Calculated properties

intermetallic FeCoNi (space group P3m1), Fe-site Pt (Pt_Fe), 1 out of 9 / PBEsol / cell length a 2.480 Å / c lattice constant 6.113 Å / mean dopant-site bond length (CN = 12) 2.527 Å / relative change in volume per atom 1.774 %
Hf2ZrTiO8 (space group Cmm2), (010) surface, 10.2 Å film / PBE / ionisation energy 6.8 eV
Janus SnSSe (space group P3m1), S-site As (As_S), 1 out of 9 / LDA (remark: doubtful: it includes the strain energy of another functional's geometry) / ΔE_sub 1.5 eV
HfSnGeSi₃N₈ (space group Pm) / PBE (remark: doubtful) / ΔH_f -0.6 eV per atom
CsCl-type MgPd (space group Pm-3m), (110) surface, 11.3 Å film / PBE / specific surface energy 1.1 J m-2
tungsten molybdenum oxide WMoO₄ (space group Cm), 2D sheet, 1L nanosheet / PET-MAD-S 1.6+D3(BJ) (machine-learned potential) / energy of cleavage 0.4 J m-2
zirconium sulfide ZrS₂ (space group Pca2₁) / HSE06 / calculated E_gap 1.8 eV; vs observed: ZrS2 (P-3m1): band gap 1.82 eV
SbNiO₃ (space group R3), O-site Cl (Cl_O) (site 2 of 2), 1 out of 24 / r2SCAN (remark: doubtful: it includes the strain energy of another functional's geometry) / ΔE_sub 2.8 eV
AuCuSn8 (space group C222), (010) surface, 11.8 Å film / RPBE (remark: doubtful) / average DOS within approximately ±0.2 eV of the Fermi level 0.547 states/eV per atom
Ge₅Si (space group P3m1), neutral Si-on-Ge antisite (Si_Ge) (site 2 of 5), 24-atom supercell, Ge-rich conditions / r2SCAN (remark: doubtful: it includes the strain energy of another functional's geometry) / E_f -0.1 eV
InGaSTe, sheet / PBEsol (remark: doubtful) / ionisation energy 5.3 eV
diamond (C), (110) surface, H-terminated 7.5 Å slab / BLYP / γ (relative to bulk and molecular H₂) -0.913 J m-2